DFT results

ZrSiGe2O8 (P2/m) was studied in DFT-PBE, where its energy of mixing from ZrGe3O8 and ZrSi3O8 in the P2/m structure equals 9.188 meV/atom.